AM05 predicts that ZnAgCuPt (P4mm, #99) has a density of states within about 0.2 eV of the Fermi level of 0.270 states/eV per atom and a mean Fermi velocity of 9.300 10⁵ m/s.
WC predicts that nickel germanide (NiGe) (P4/nmm, #129) (fixed NiSi cell) has a calculated band gap of 0.0 eV.
MS-PBEl predicts that ScLu₃C₂Cl₄ (Pm, #6) (remark: doubtful: it includes the strain energy of another functional's geometry) has a formation energy of -1.5 eV/atom.
SevenNet-0 (machine-learned potential) gives Al₅Ti₄Ta (P4/mmm, #123) a volume of 16 Å³/atom.